Computed values

At the r2SCAN+rVV10 level, interstitial Mo in trigonal Te [P3121] (remark: this charge state isn't settled) shows a distance from the Mo atom to its nearest neighbour, Te (charge +1) of 2.64 Å and a distance from the Mo atom to its nearest neighbour, Te (charge 0) of 2.65 Å.